Formula, Symmetry, Case, Method, Magnetic moment per atom [Bohr magnetons per atom], observed
RuLi₂O₃, #71, -, PBEsol, 0.10, -
CuCoBa₂N₂, #47, -, LDA, 0.00, -
Co₃RbO₆, #12, -1% (010) biaxial strain, PBEsol, 0.20, -
FeBiO₃, #99, +2.4% strain applied along the [110] axis, r2SCAN, 0.00, "FeBiO3 (perovskite): saturation moment per atom 0.01 μB (in a saturating field, 5 K, weak ferromagnetism of canted antiferromagnet, epitaxial film, SQUID magnetometry)"
MnBeS₂, #122, -, DSH, 0.00, -
Fe5Al3, Cmmm, "+1.5% uniaxial strain along [001], other dimensions held", BEEF-vdW, 0.94, -
RuPd₈Fe₂, #12, -, r2SCAN, 1.07, -
Pd₃CoTi₈, #123, -, v2-sregTM, 0.05, -